According to r²SCAN, NaH2As3O9 [#2] has a mean Bader charge (Na) of 0.91 e, a mean Bader charge (H) of 0.66 e, a mean Bader charge (As) of 2.87 e and a mean Bader charge (O) of -1.20 e.
According to r²SCAN, intermetallic Ca2RhPdZn [#44] has a mean Bader charge (Ca) of 1.33 e, a mean Bader charge (Rh) of -1.34 e, a mean Bader charge (Pd) of -1.20 e and a mean Bader charge (Zn) of -0.12 e.
According to r²SCAN, MgZr3N4 [I4/mmm] has a mean Bader charge (Mg) of 1.72 e, a mean Bader charge (Zr) of 2.10 e and a mean Bader charge (N) of -2.00 e.
According to r²SCAN, SrSi6N8 [#44] has a mean Bader charge (Sr) of 1.65 e, a mean Bader charge (Si) of 2.92 e and a mean Bader charge (N) of -2.40 e.
At the r²SCAN level, CrLi3H2O2 [#65] shows a mean Bader charge (Li) of 0.89 e, a mean Bader charge (Cr) of 1.63 e, a mean Bader charge (O) of -1.45 e and a mean Bader charge (H) of -0.69 e.
According to r²SCAN, Ca2Pd12P7 [P-3] has a mean Bader charge (Ca) of 1.43 e, a mean Bader charge (Pd) of -0.09 e and a mean Bader charge (P) of -0.25 e.
At the r²SCAN level, intermetallic ZrNb2Tc3 [#123] shows a mean Bader charge (Zr) of 1.36 e, a mean Bader charge (Nb) of 1.00 e and a mean Bader charge (Tc) of -1.12 e.
According to r2SCAN+rVV10, calcium amidoborane [#5] has a mean Bader charge (Ca) of 1.59 e, a mean Bader charge (B) of 1.95 e, a mean Bader charge (N) of -1.50 e and a mean Bader charge (H) of -0.25 e.